Simulation summary

At the r2SCAN level, the CaBe2Ge2-type As2BaPt2(110) surface shows a surface energy per unit area of 0.66 J/m².